{"formula": "HfPt8", "sg": "I4/mmm", "xc": "vdW-DF-cx", "electronic density of states near the Fermi level (within about 0.2 eV) [states/eV per atom]": 0.928}
{"formula": "Ta4Pt5Pd", "sg": "No. 123", "xc": "MS-PBEl", "electronic density of states near the Fermi level (within about 0.2 eV) [states/eV per atom]": 0.606}